| Formula | Theory | Remark | Result |
|---|---|---|---|
| Ge9Sb29Te62 glass | r2SCAN with HSE06's shift | a learned potential made the glass; this method failed a lab check: Tauc gap, between like materials | calculated Tauc band gap 0.625 eV |
| Hf0.66Sr0.34O1.334N0.217 glass | r2SCAN with HSE06's shift | a learned potential made the glass | calculated Tauc band gap 4.222 eV; RI at 633 nm 2.045 |